Ti-doped Σ17(410)[001] symmetric tilt grain boundary in fcc Cu, substitutional at the most open Cu site, one solute per 0.79 nm² by r2SCAN (remark: this method missed its lab check) → segregation energy from a substitutional site in bulk Cu (negative if bound) -0.84 eV
near-interface oxygen vacancy in a-Al2O3/a-In3GaZn2O8, 2.6 Å into the amorphous In3GaZn2O8 from interface 1, total charge 0, reaction: the O vacancy + H2 → 2 H on its cations by r2SCAN + harmonic transition-state theory (remark: one path at one site in one model; only H's modes are counted, with one too many at the saddle; no tunnelling; not checked against measurements) → kinetic isotope effect on the reverse rate, hydrogen over deuterium (at 125 °C) 1.4, kinetic isotope effect on the reverse rate, hydrogen over deuterium (at 400 °C) 1.2
freestanding (011)-oriented HfO2 thin film 4 cation layers thick, cut from the ferroelectric orthorhombic Pca2_1 phase, 3 adsorbed H2O per face in a 37 Å² cell, negative face given 1 H⁺ taken from the positive face, polar direction c by r2SCAN+rVV10 (remark: not checked against measurements) → mean bond length of H2O bound to 1 cation (at the polarization's positive face) 2.15 Å, mean Bader charge of H2O bound to 1 cation (at the polarization's positive face) 0.01 e
splitting of the silicon–nitrogen bond of Si(OH)2-NH in the Si(OH)2NH(SiH2NH)2 ring, a molecular model of silicon nitride, on reaction with HF2⁻ in water, 3 added explicit waters, c(etchant) = 1 mol/L, along the associative path by ωB97M-V/SMD//B3LYP-D4 (remark: this method missed its lab check; ωB97M-V's Si-N barriers are far below those from measured etch rates) → gas-phase electronic part of the Gibbs energy barrier at 25 °C -70.6 kJ/mol, continuum solvation part of the Gibbs energy barrier at 25 °C 49.6 kJ/mol, zero-point part of the Gibbs energy barrier at 25 °C 20.6 kJ/mol, thermal enthalpy part of the Gibbs energy barrier at 25 °C -2.5 kJ/mol, entropic (-TΔS) part of the Gibbs energy barrier at 25 °C 60.5 kJ/mol
HfZrO4 [Pc], Al on Zr's site next to interstitial H, polar orthorhombic phase, Hf and Zr in alternate (001) planes, charge -2, atom: Hf with 1 H at 1.99 Å and 7 O at 2.03 to 2.36 Å, 2.0 Å from the defect by PBEsol ΔSCF on r2SCAN geometries (remark: such values missed their lab check, which had only other elements; the frozen core may make Hf's shifts 10 to 20% too large) → core-level Hf 4f binding-energy shift (relative to the perfect crystal) -0.48 eV
amorphous In-Ga-Zn oxide (In:Ga:Zn = 3:1:2), In atom (bonded to 5 O; 2.42 Å from the defect) at an O vacancy (charge +2; the missing O was bonded to 3 In and 1 Zn; nearest metals In at 2.4 Å, In at 2.4 Å, In at 2.4 Å, Zn at 2.9 Å and In at 3.2 Å) by LAK on r2SCAN geometries (remark: such values missed their lab check, which had only other elements; a learned potential made the glass) → quadrupole coupling C_Q of ¹¹⁵In 249 MHz
Heusler SnNi2Lu [Fm-3m], relaxed using the r2SCAN functional by PBEsol → mean Fermi velocity 4.16 ×10⁵ m/s
single gas-phase pair of neutral P and Ir atoms, putative electronic ground state by scalar-relativistic r2SCAN → energy of the next electron configuration found above the lowest (0.3 Å apart) 0.88 eV, energy of the next electron configuration found above the lowest (0.35 Å apart) 0.48 eV, energy of the next electron configuration found above the lowest (0.6 Å apart) 0.05 eV, energy of the next electron configuration found above the lowest (0.7 Å apart) 0.11 eV, energy of the next electron configuration found above the lowest (0.8 Å apart) 0.85 eV, energy of the next electron configuration found above the lowest (1 Å apart) 0.19 eV